Calculations on the reaction MoH((CH3)3CN)2Cl* + H* → Mo((CH3)3CN)2Cl* + H2* on Mo(110) with r²SCAN+rVV10//rev-vdW-DF2 (remark: the same calculation in rev-vdW-DF2 missed its lab check; a ligand is bound by another atom than usual; probably too high; only an estimate, as no saddle converged; further bonds break past the saddle) yield a ΔE‡ from the separately adsorbed reactants of 1.66 eV.
Calculations on the reaction Me-amd* + HI* → HMe-amd* + I* on Ir(111) (HMe-amd: N,N'-dimethylacetamidine, Me-amd: N,N'-dimethylacetamidinate) with optB88-vdW//rev-vdW-DF2 (remark: the same calculation in rev-vdW-DF2 missed its lab check) yield a ΔE‡ from the separately adsorbed reactants of 0.23 eV.